At the ωB97M-V//ωB97X-D3(BJ) level, gaseous Ir(O)H2⁺ (cation of: dihydridooxoiridium) shows a ground state multiplicity M of 3.
At the r²SCAN-D4//ωB97X-D3(BJ) level, the gas-phase protolysis Rh(Me-amd)(CO)2 + HCOOH → Rh(HCOO)(CO)2 + HMe-amd (HMe-amd: N,N'-dimethylacetamidine, Me-amd: N,N'-dimethylacetamidinate) (remark: the same calculation in ωB97M-V missed its lab check on activation energies; the saddle lies below the separated products) shows an enthalpy of activation at 298 K (singlet pathway, from separated reactants) of -7.1 kJ/mol.
At the r²SCAN+rVV10//rev-vdW-DF2 level, SiH3 on Si-terminated C54 TiSi2(111) with a preadsorbed chlorine density of 7.3 × 10¹⁴ atoms/cm² (in-plane cell area 1.36 nm²) (remark: the same calculation in rev-vdW-DF2 missed its lab check on clean surfaces; the surface itself rearranges; the layer rearranges into a lower form than its reference; an adsorbed state may be short-lived; the layer has a lower arrangement that the search missed; may include a further rebuilding of the surface) shows a formation energy referenced to gas-phase SiH4 and H2 of -0.46 eV and a weakening of adsorption relative to the clean surface (positive if weaker) of -0.03 eV.
According to rev-vdW-DF2//r²SCAN+rVV10, Mo(C6H6)2/Si(100)-(2×1)-H (one H bonded to each dimer atom) (intact molecule, surface coverage 0.85 nm^-2) (remark: not checked against measurements; the gap nearly closes, so it's sensitive to the cell and method) has an adsorption energy (negative if bound) of -0.57 eV.